First-principles data

monoclinic hafnium(IV) oxide [#14], Y–W complex (Y(Hf)–W(Hf)), charge 0, spin 1/2, about C1 symmetry, nucleus: O with 1 W at 1.93 Å and 2 Hf at 2.16 to 2.17 Å, 1.93 Å from the atom with the most spin; PBEsol on HSE06 geometries (remark: the sign means little, as η is near 1); C_Q(¹⁷O) -2.26 MHz
monoclinic zirconium(IV) oxide [#14], N–Ge complex (N(O)–Ge(Zr)), charge 0, spin 1/2, on the O site with 3 Zr at a mean 2.09 Å, about C1 symmetry, nucleus: O with 3 Zr at 2.03 to 2.17 Å, 3.01 Å from the atom with the most spin; r2SCAN on HSE06 geometries (remark: this charge is never the stable one); C_Q(¹⁷O) -0.66 MHz; local spin population from Voronoi analysis 0.021 electrons